First-principles data

GGA-PBEsol gives AlRh₂Cd (Fm3̄m, cubic) (using the CdRh₂In cell parameters) an average DOS within approximately ±0.2 eV of the Fermi level of 0.380 states/eV per atom and an average Fermi velocity of 5.973 10⁵ m/s. r²SCAN gives Zn₅MgS₂Se₂Te₂ (C2, monoclinic) an average electron effective mass of 0.16 m₀. GGA-PBEsol gives TaNi2Cu (I4/mmm) a ⟨ρλ⟩ (orientational average) of 18.96 10⁻¹⁶ Ω m², a product of resistivity and electron mean free path in the ab plane of 20.21 10⁻¹⁶ Ω m², a c-axis resistivity–mean free path product of 16.86 10⁻¹⁶ Ω m², a Voigt-Reuss-Hill Poisson ratio ν_VRH of 0.347, a vL (polycrystal) of 5.195 km s⁻¹ and a speed of sound (shear waves, polycrystal) of 2.515 km s⁻¹. DFT-LDA predicts that NiAs-type TiS (remark: without LO-TO splitting) has a highest optical phonon frequency at Γ of 373 cm⁻¹. r²SCAN predicts that In3Al4P7 (R3m) has a density ρ of 3.502 g/cm^3, an average nearest-neighbour interatomic distance of 2.403 Å, a lattice parameter a of 3.999 Å, a lattice parameter c of 68.74 Å and a mean bond length between the P site and its 4 nearest neighbours of 2.453 Å. SevenNet-l3i5 (machine-learned potential) gives GaPd₂Ba (R3̄m, rhombohedral) a K0 of 58 GPa. rev-vdW-DF2 gives LiH (R3m, rhombohedral) (-4.5% biaxial strain parallel to (0001)) a total energy per atom referenced to zero strain of 12.37 meV per atom and a direction-averaged in-plane stress σip (positive for tension) of -5.843 GPa. GGA-PBEsol predicts that wurtzite MgTe (P63mc) (remark: doubtful: two programs disagree under PBEsol) has a linear thermal expansion coefficient parallel to the c axis at 300 K of 0.697 ppm/°C. AM05 predicts that Pb₂Cd₂STe₃ (P3m1, trigonal) (using the Cd₂Hg₂STe₃ cell parameters) has a calculated minimum direct band gap of 1.274 eV. r²SCAN gives Nb2GaC MAX phase (P63/mmc) (+1.5% biaxial strain in the (0001) plane) a lowest zone-center optical phonon frequency (negative if imaginary) of 83.64 cm⁻¹. HSE03 gives Sn3Ge (Fm-3m) a mean atomic volume of 24.8 Å3/atom. HSE gives NbSr₂O₄ (I4/mmm, tetragonal) (under 5 GPa) a lowest zone-center optical phonon frequency (negative if imaginary) of 102.5 cm⁻¹. OFR2 gives ScWF6 (Fm-3m) a mean atomic volume of 16.5 Å3/atom. GGA-PBEsol gives HgBr₃ (C2, monoclinic) (remark: without LO-TO splitting) a highest optical phonon frequency at Γ of 191 cm⁻¹. vdW-DF2 predicts that NaHSe (I4mm) (remark: without LO-TO splitting) has a highest optical phonon frequency at Γ of 2257 cm⁻¹. MACE-MPA-0 (machine-learned potential) gives Sr2IrPtCN (F222) a mean atomic volume of 19.8 Å3/atom. GGA-PBEsol predicts that GaInPdBa (R3m, rhombohedral) has a lowest zone-center optical phonon frequency (negative if imaginary) of 73.70 cm⁻¹. r²SCAN gives BeLiAs (P6₃/mmc, hexagonal) an average electron effective mass of 0.29 m₀. MVS predicts that InSbSSe2 (P3m1) (+3% shear strain between [11-20] and [1-100]) has a calculated minimum direct band gap of 0.986 eV. GGA-PBEsol predicts that YLiSSe (R3m, rhombohedral) has a hole effective mass mh* harmonically averaged over directions of 0.759 m₀. HSE06+D3(BJ) predicts that CdBr₂ (P3m1, trigonal) (remark: without LO-TO splitting) has a highest optical phonon frequency at Γ of 187 cm⁻¹. PET-OMAD-S (machine-learned potential) predicts that Ti₅Ta₂ (I4/mmm, tetragonal) has a mean atomic volume of 16.8 Å3/atom. DFT-LDA gives ordered Mg₀.₇₅Zn₀.₂₅O (C2/m, monoclinic) a heat of formation of -2.53 eV per atom. r²SCAN gives Zn₂Ba₂O₂SeTe (P3m1, trigonal) (remark: without LO-TO splitting) a highest optical phonon frequency at Γ of 584 cm⁻¹. MACE-MPA-0 (machine-learned potential) gives MoVTi₂N₂ (Imm2, orthorhombic) (-3% [001] uniaxial strain, lateral dimensions fixed) (remark: without LO-TO splitting) a highest optical phonon frequency at Γ of 608 cm⁻¹. GGA-PBEsol gives Al₄Ga₂La (Cmmm, orthorhombic) (remark: without LO-TO splitting) a highest optical phonon frequency at Γ of 298 cm⁻¹. WC predicts that PdCu₂Ti₃ (P4/mmm, tetragonal) has an average DOS within approximately ±0.2 eV of the Fermi level of 1.334 states/eV per atom. HSE gives SnZn₂Te₂Se₂ (P2, monoclinic) (remark: doubtful) an average electron effective mass of 0.25 m₀. PBEsol+DMFT gives Mo₂CSi (Pmn2₁, orthorhombic) a largest long-lived d-shell local moment in the paramagnetic state of 0.102 Bohr magnetons, an instantaneous d-shell moment (maximum over sites) of 1.745 Bohr magnetons and a mass enhancement m*/m of 1.099. GGA-PBEsol gives antiperovskite Sr3SnO (Pm-3m) a mean atomic volume of 26.4 Å3/atom. HSE06+D3(BJ) gives SnZrSe₄ (P1̄, triclinic) a calculated electronic band gap of 0.00 eV. HSE12s predicts that LaRu2Si2N (I4/mmm) has a K0 of 194 GPa.